r2SCAN meta-GGA gives ErNb3C4 (R-3m) a spread of the superconducting gap over the Fermi surface in r2SCAN of 35 %, a coherence length without defects in r2SCAN of 22 nm, a London penetration depth without defects in r2SCAN of 65 nm, a product of λ and the phonons' mean square energy in r2SCAN of 1356 meV², a logarithmic mean energy of the phonons that couple in r2SCAN of 24.9 meV and a depairing current density without defects of 110 MA/cm².
r2SCAN meta-GGA predicts that dysprosium rhodium boride (DyRh₃B₂) (P6/mmm) has a spread of the superconducting gap over the Fermi surface in r2SCAN of 94 %, a coherence length without defects in r2SCAN of 99 nm, a London penetration depth without defects in r2SCAN of 53 nm, a product of λ and the phonons' mean square energy in r2SCAN of 429 meV² and a logarithmic mean energy of the phonons that couple in r2SCAN of 12.9 meV.
r2SCAN meta-GGA predicts that Y2B3C2 (Cmmm) has a spread of the superconducting gap over the Fermi surface in r2SCAN of 45 %, a coherence length without defects in r2SCAN of 147 nm, a London penetration depth without defects in r2SCAN of 51 nm, a product of λ and the phonons' mean square energy in r2SCAN of 1549 meV² and a logarithmic mean energy of the phonons that couple in r2SCAN of 38.2 meV.
r2SCAN meta-GGA predicts that BaPdSi3 (I4mm) has a spread of the superconducting gap over the Fermi surface in r2SCAN of 42 %, a coherence length without defects in r2SCAN of 181 nm, a London penetration depth without defects in r2SCAN of 50 nm, a product of λ and the phonons' mean square energy in r2SCAN of 342 meV² and a logarithmic mean energy of the phonons that couple in r2SCAN of 19.2 meV.